First-principles data

PdFeSe$_{4}$ [#2] by HISS (remark: doubtful: it includes the strain energy of another functional's geometry) -> total-energy difference E − E(ordered P21/c) -10.42 meV per atom
AlWO$_{4}$ [#65] by PET-MAD-S 1.6 (machine-learned potential) -> total-energy difference E − E(ordered P21/c) -106.6 meV per atom